Simulation summary

formula	space group	case	method	remark	result
Ru(cyclo[CCHCHCHCHCH]) adsorbed on Ru/Si-terminated CsCl-type RuSi(110) precovered with 14.4 Si per nm²	-	0.97 nm² cell	optB88-vdW//rev-vdW-DF2	the same calculation in rev-vdW-DF2 missed its lab check on clean surfaces; the surface itself rearranges; it binds differently on the clean surface	coverage-induced change in adsorption energy from the clean surface (positive if weaker) -1.59 eV
hydroxylated α-phase Al2O3(0001) at 15.3 bridging OH per nm²	-	reaction O-SiH2(NHtBu)* + H2O → O-SiH2(OH)* + tBuNH2 (co-reactant's ligand exchange; following O-H* + SiH2(NHtBu)2 → O-SiH2(NHtBu)* + tBuNH2; the grafted Si is bonded to one O of the surface), 1.37 nm² cell	RPBE//r²SCAN+rVV10	r2SCAN+rVV10 missed its lab check on barriers	E(TS) − E(adsorbed reactants) 1.18 eV; ΔETS (vs. separated reactants) 0.92 eV; ΔE‡_rev, largest minimum-to-saddle increase 1.46 eV
hydrogen interstitial defect in a-In-Ga-O, In/Ga = 1/2	-	180-atom sample no. 2, Fermi level at the conduction band minimum, against ½H2	HSE06 (relaxed in HSE06)	a learned potential made the glass; the activation energy is too high, to judge by measurements	E_f + Em (lowest formation energy, long-range migration barrier), q = +1 0.45 eV
NH3-assisted hydrolysis of the Si–O bond in the SiO2 cluster model Si(OSiH3)3-OH in aqueous solution	-	3 further explicit waters, etchant at 1 mol/L, associative path	ωB97M-V/SMD//B3LYP-D4	this method missed its lab check	reactant-complex free energy at 25 °C, referenced to the free reactants 9.6 kJ/mol; Gibbs energy of activation Δ‡G for TS1 measured from the isolated reactants (formation of the Si-O bond, 25 °C) 58.3 kJ/mol; Gibbs energy change from the separated reactants to the first intermediate (adduct) at 25 °C 47.3 kJ/mol; relative free energy at 25 °C of the adduct formed as the second intermediate, with the sum of the isolated reactants set to zero 33.9 kJ/mol; G(TS3, H transfer) − G(isolated reactants) at 25 °C 56.0 kJ/mol; TS4 Gibbs energy ΔG referenced to the separate reactants at 25 °C (Si–O bond rupture) 56.7 kJ/mol
reaction Ni(tmeda)(CH3)Cl* + H* → Ni(tmeda)Cl* + CH4* on Al-terminated Ni2Al3(10-11)	-	tmeda: tetramethylethylenediamine	RPBE//rev-vdW-DF2	this method puts whole depositions too far uphill; a bond is so stretched that an adsorbate may be little more than its pieces	reaction energy for separately adsorbed reactants and products -0.75 eV
Pt at the bcc Mo Σ19 (116)[1-10] symmetric tilt boundary	-	most stable site, one solute atom per 0.61 nm²	r2SCAN	-	minimum Pt-Mo distance from the solute 2.47 Å; Bader charge of the Pt solute -1.30 e; Voronoi cell volume of the Pt solute 16.3 Å^3
H2F3⁻-induced Si–O bond scission in Si(CH3)2(OH)–OSi(OH)3 (low-k OSG cluster model) in aqueous solution	-	3 further explicit waters, etchant at 1 mol/L, an alternative to the lowest path found, associative path	LC-ωPBE-D3(BJ)/SMD//B3LYP-D4	this method missed its lab check	activation free energy at 25 °C (largest rise from the reactants or any earlier minimum) 75.8 kJ/mol
decomposition of SiBrI* into SiI* and Br* over the Mo/Si-terminated (110) facet of MoSi2 in its tetragonal phase	-	-	harmonic transition-state theory on optB88-vdW//rev-vdW-DF2	the same calculation in rev-vdW-DF2 missed its lab check on barriers; no saddle, as the path falls straight to the products	log10 of the forward rate constant in s⁻¹ at 200 °C 12.0; log10 of the forward rate constant in s⁻¹ at 300 °C 12.0; log10 of the forward rate constant in s⁻¹ at 400 °C 12.1; log10 kb (s⁻¹ per site, unit coverages) at 300 °C 10.4
reaction O2* → 2 O* on Ru(10-15) precovered with 0.6 cymene per nm²	-	1.69 nm² cell, cymene: p-cymene	optB88-vdW//rev-vdW-DF2	the same calculation in rev-vdW-DF2 missed its lab check on clean surfaces' barriers; the search may have missed a lower arrangement of the layer; the clean surface's value is doubtful; the clean surface's cell may differ in width	coverage-induced shift of the transition-state energy from its clean-surface value, both relative to the gas phase -0.08 eV
gaseous RuOBr3	-	name: tribromooxoruthenium	G0W0@ωB97X-D3(BJ)//ωB97X-D3(BJ)	not checked against measurements	electron binding energy of occupied level 1, numbered downward from the highest with degenerate levels taken together 9.6 eV; electron binding energy of occupied level 2, numbered downward from the highest with degenerate levels taken together 9.9 eV; electron binding energy of occupied level 3, numbered downward from the highest with degenerate levels taken together 10.5 eV; electron binding energy of occupied level 4, numbered downward from the highest with degenerate levels taken together 10.7 eV; electron binding energy of occupied level 5, numbered downward from the highest with degenerate levels taken together 10.8 eV; electron binding energy of occupied level 6, numbered downward from the highest with degenerate levels taken together 11.1 eV
solid Os(C10H22N2)O2 (C10H22N2 has SMILES CC(C)(C)[N-]CC[N-]C(C)(C)C)	-	molecular crystal, space group Pbcn, 4 formula units per primitive cell	r²SCAN-D4//rev-vdW-DF2	the same calculation in rev-vdW-DF2 missed its lab check on differences between like compounds; melting and decomposition are ignored; this method overstates metal-organics' vapor pressures, on average over tenfold	base-10 logarithm of the vapor pressure in Pa at 25 °C -2.1; base-10 logarithm of the vapor pressure in Pa at 100 °C 1.6; base-10 logarithm of the vapor pressure in Pa at 150 °C 3.3; base-10 logarithm of the vapor pressure in Pa at 200 °C 4.6; subl. temp. (VP = 1 mmHg) 388 K
amorphous InGaZnO_x (In/Ga/Zn molar ratio 3/2/1)	-	In atom (bonded to 5 O; to 6 O without the defect; 3.71 Å from the defect) at an O vacancy holding one H (charge -1; as H on metal; the missing O was bonded to 2 In and 1 Ga; nearest metals In at 1.9 Å, In at 2.1 Å, Ga at 2.4 Å, Ga at 3.3 Å and Ga at 3.4 Å)	LAK on r²SCAN geometries	such values missed their lab check, which had only other elements; a learned potential made the glass; it may ionize in a larger cell; metals trap two of the electrons, and in HSE06 such forms are almost never as stable as charge +1	quadrupole coupling constant C_Q of ¹¹⁵In 216 MHz
amorphous InGaZnO_x (In/Ga/Zn molar ratio 1/4/1)	-	Zn atom (bonded to 4 O at 1.95 to 2.08 Å), defect-free, quenched sample 3	r²SCAN with semicore states	such values missed their lab check; a learned potential made the glass; the sign means little, as η is near 1	zinc-67 quadrupolar coupling C_Q 22.0 MHz
Si(100)(2×1) with 0.5 ML OH and 0.5 ML H paired on each dimer, with OH confined to one side of the row	-	O atom (bonded to 2 Si of the surface) of reacted SOCl2 (split into Cl2S (with no bond to the surface) and O (on Si)), coverage 0.85 per nm²	PBEsol ΔSCF on r²SCAN+rVV10 geometries	its lab check passed, but had no case like this; the surface is metastable, as it has a lower form; other products may be lower	O 1s BE (vs. E_vac of the adsorbate-free surface, one-point calibration to experiment) 535.71 eV
non-crystalline In-Zn oxide of metal composition In:Zn = 1:3	-	In atom (bonded to 6 O; 2.46 Å from the defect) at interstitial H (charge +1; as a hydroxyl; nearest metals Zn at 2.4 Å, In at 2.5 Å, Zn at 2.5 Å, In at 2.6 Å and Zn at 3.0 Å)	HSE06 on r²SCAN geometries	such values missed their lab check, which had only other elements; a learned potential made the glass	quadrupole coupling constant C_Q of ¹¹⁵In 236 MHz
amorphous In-Zn oxide (In:Zn = 1:5)	-	Zn atom (bonded to 4 O; 3.61 Å from the defect) at an O vacancy holding two H (charge +2; as one H on metal and a hydroxyl; the missing O was bonded to 2 In and 2 Zn; nearest metals Zn at 1.9 Å, Zn at 1.9 Å, In at 2.6 Å, In at 2.9 Å and Zn at 3.3 Å)	r2SCAN	such values missed their lab check; a learned potential made the glass	zinc-67 quadrupolar coupling C_Q -10.3 MHz; asymmetry parameter η of the electric field gradient tensor 0.74
6-atom Nb cluster on the bare (001) surface of tetragonal, β-Mo2N-type W2N	-	lowest form found, unreacted with the surface	r²SCAN+rVV10	this method missed its lab check; a larger cell may hold a lower, longer shape; rests on an intact structure that is metastable against reacting with the surface; the slab's magnetism may be an artefact; the surface is metastable, as it has a lower form	Eb/n relative to isolated adatoms (positive = attractive) 0.71 eV; ΔE per atom relative to bulk metal 0.42 eV; cluster binding energy per atom with respect to atoms in vacuum (> 0 if bound) 6.34 eV; E_frag (4 + 2 atoms, fragments adsorbed) 1.23 eV; E_frag (3 + 3 atoms, fragments adsorbed) 1.62 eV
Ru(0001)/a-SiO2/Ru(0001) (+1.1 O/nm²)	-	O atom (bonded to 1 Si at 1.60 Å and 1 Ti at 1.82 Å with an angle of 155°; bonded to the added Ti; 3.8 Å into the amorphous SiO2 from the electrode's outer plane) at Ti on Si's site (2.6 Å into the amorphous SiO2 from the electrode's outer plane) in a stack	LAK ΔSCF on r²SCAN geometries	atoms' shifts narrowly missed their lab check; one small model of the interface	XPS binding-energy shift of O 1s from the same atom's defect-free value -1.34 eV
bare Co(0001)	-	F atom (in F4W; bonded to W, and to Co of the surface; one of 2 alike) of the adsorbed product of the step WF5* → WF4* + F* (earlier: WF6 dissociates at its bond to F), coverage 1.19 per nm²	PBEsol ΔSCF on r²SCAN+rVV10 geometries	not checked against measurements; the product may have lower forms	BE(F 1s) + Φ(adsorbate-free surface) − BE(F 1s, F bonded to W in WF6 gas) -3.55 eV
β-Si3N4(0001) with 6.0 Cl and 6.0 NH per nm²	-	etch step (*N)2(*NH)SiCl + HCl(g) → (*N)(*NH)SiCl2 + *NH (HCl breaking the Si-N back bond (to *N)), 1.50 nm² cell	RPBE//r²SCAN+rVV10	not checked against measurements	initial-state adsorption energy Ead (negative for binding) 0.03 eV; net energy change from non-interacting reactants to product at the preferred site among those tested 1.39 eV
formation of [Zr(C7H4O3)(H2O)6]²⁺ from [Zr(OH)2(H2O)6]²⁺ and C7H6O3 with release of 2 H2O in aqueous solution	-	ligand, in any protonation state: salicylate	ωB97M-V/SMD//B3LYP-D4 with no outer waters	not checked against measurements, and ωB97M-V/SMD's mean absolute error on binding constants is 9.3 log units	log Keq at 25 °C 4.6; ΔG°_rxn(25 °C) -26.4 kJ/mol
Si2Cl6(ad) → 2 SiCl3(ad) on Si-terminated TaSi2(10-12), precovered with 5.2 I per nm²	-	1.53 nm² cell	RPBE//rev-vdW-DF2	only an estimate, as no saddle converged; it binds differently on the clean surface	coverage-induced shift of the transition-state energy from its clean-surface value, both relative to the gas phase 0.86 eV
vapor-phase conversion of In(C2H5)2F and Zn(C2H5)2 into In(C2H5)3 and Zn(C2H5)F by exchange of ligands	-	-	ωB97M-V//ωB97X-D3(BJ)	not checked against measurements; the saddle lies below the separated products; part of the path wasn't followed, so the barrier may be higher	enthalpy of the singlet transition state relative to the separated reactants at 298 K -59.7 kJ/mol
the reactant complex of the gas-phase protolysis Zr(CH3O)Cl3 + CH3OH → Zr(CH3O)2Cl2 + HCl	-	singlet	PW6B95-D3(BJ)//ωB97X-D3(BJ)	not checked against measurements	enthalpy relative to the separated reactants at 298 K -74.7 kJ/mol
O3 on amorphous Ta2O5 with 4.7 OH/nm²	-	coverage 0.79 per nm², intact	r²SCAN+rVV10	not checked against measurements; the gap nearly closes, so it's sensitive to the cell and method; one small patch, and a learned potential made the glass; the surface is metastable, as it has a lower form	adsorption energy, negative when adsorption is favourable -0.48 eV
gas-phase dissociative ionization e⁻ + Co(CO)(NO)(NMe3) → Co(NO)(NMe3) + CO⁺ + 2 e⁻	-	-	PBE0-D3(BJ)//ωB97X-D3(BJ)	not checked against measurements	thermochemical threshold at 0 K 15.47 eV
HfO2 (hafnium oxide)	Pca2_1	Zr substituting for Hf neighboring N substituting for O, charge 0, spin 1/2, on the O site with 3 Hf at a mean 2.10 Å, about C1 symmetry	DD-PBE0 on HSE06 geometries	the electron may be partly the host's own	combined contribution of all hafnium atoms to the net spin magnetisation -0.01 electrons; combined contribution of all nitrogen atoms to the net spin magnetisation 0.83 electrons; combined contribution of all oxygen atoms to the net spin magnetisation 0.18 electrons; combined contribution of all zirconium atoms to the net spin magnetisation -0.01 electrons
bulk crystalline CrF3	R-3c	etch reaction CrF3(s) + 3 Hhfac(g) → Cr(hfac)3(g) + 3 HF(g)	HSE06-D3(BJ)//r²SCAN+rVV10	only r2SCAN+rVV10 has a lab check's verdict	energy change of the overall reaction per etched atom 0.83 eV
single scandium adatom on suspended monolayer GaSe without defects	-	-	r²SCAN+rVV10	this method missed its lab check; may not be converged; a lower state that displaces an atom of the sheet isn't counted	binding energy at the most stable site, relative to the free atom (positive = bound) 2.48 eV; energy at the most stable site relative to bulk Sc 1.71 eV
vacancy-compensated Er-doped Pca2₁ HfO2, Er on 6.25% of cation sites and vacancies on 1.56% of O sites	-	(001) film at -2% biaxial strain, one quasi-random Hf30Er2O63 cell, uniform polarization reversal with the polar and spacer layers swapping roles	LDA	the same calculation in r2SCAN+rVV10 missed its lab check; real films switch at far lower fields	forward intrinsic coercive field (maximum-slope estimate from the switching path) 13.5 MV/cm; intrinsic Ec from the steepest slope of the path (backward) 10.8 MV/cm
amorphous InGaZnO_x (In/Ga/Zn molar ratio 2/1/3)	-	O atom (neighbours Ga at 1.82 Å (which has 5 O), In at 2.09 Å (5 O), In at 2.17 Å (5 O)), defect-free, quenched sample 2, 1 eV broadening, energy scale calibrated to ZnO's measured peak	r²SCAN with half a core hole	such values missed their lab check; a learned potential made the glass	O K-edge absorption onset at a cross section of 0.25 Mb 531.53 eV; O K-edge absorption centroid position in the 528–548 eV window 539.09 eV; E_peak (O K-edge XAS, peak 1 of 3) 534.5 eV; photon energy of O K-edge absorption peak 2 of 3 538.7 eV; O K-edge XANES peak position (peak 3 of 3) 541.5 eV
rutile tin dioxide	P4_2/mnm	Bi substituting for Sn, in its lowest form at each charge	r2SCAN	not checked against measurements	lowest eigenvalue of the elastic dipole tensor in charge state -1, with the Fermi level at the VBM (positive for lattice expansion) 14.9 eV; middle principal elastic dipole moment at charge -1, Fermi level at VBM (sign convention: positive expands the crystal) 22.1 eV; largest principal value of the elastic dipole tensor in charge state -1 with the Fermi level at the VBM (positive for lattice expansion) 24.8 eV